| Compound | Symmetry | System | Theory | Calculated E<sub>g</sub> [eV] |
|---|---|---|---|---|
| MnIn<sub>15</sub>Te<sub>8</sub>S<sub>16</sub> | No. 8 | - | DFT-PBEsol | 0.23 |
| LiTl<sub>2</sub>NbS<sub>4</sub> | No. 70 | - | HSE06 with spin-orbit coupling | 2.74 |
| CdSb<sub>2</sub>Se<sub>4</sub> | No. 12 | - | DFT-HSE06 | 1.40 |
| NaTe | No. 60 | - | DFT-HSE06 | 1.03 |
| IrPTe | No. 61 | - | DD-RSH-CAM with spin-orbit coupling | 1.34 |
| alpha-Sr<sub>3</sub>(PO<sub>4</sub>)<sub>2</sub> | - | - | DFT-HSE06 | 7.44 |
| Cu3Co9O16 | C222 | - | r2SCAN+U | 1.19 |
| ScAs<sub>5</sub> | No. 11 | - | DFT-HSE06 | 0.36 |
| Cs<sub>2</sub>MgTe<sub>2</sub> | No. 72 | start: r²SCAN | GW (G₀W₀@r2SCAN) | 4.00 |
| LaSc<sub>17</sub>Ir<sub>6</sub>O<sub>36</sub> | No. 1 | - | r2SCANh | 3.44 |
| ZnSn(BO3)2 | R-3 | - | DFT-HSE06 | 5.14 |
| Ca<sub>15</sub>SnGe<sub>16</sub>O<sub>48</sub> | No. 8 | start: r²SCAN | GW (G₀W₀@r2SCAN) | 2.77 |
| RbCdGeAs<sub>2</sub> | No. 2 | - | DD-r2SCANH with spin-orbit coupling | 1.54 |
| Sr24Hf5WO36 | P-3 | - | r2SCAN0 | 2.83 |
| Mg2NbN3 | C2/m | - | DFT-PBEsol | 0.82 |
| BaZnGeS<sub>4</sub> | No. 23 | - | DD-r2SCANH with spin-orbit coupling | 4.12 |